{"formula": "MgV3Si2O8", "sg": "#63", "xc": "r2SCAN+U", "maximum local moment m_max [μ_B]": 2.15, "magnetisation μ0M [T]": 0.00, "energy by which FM order is favored over the best competing order [meV per magnetic atom]": -290}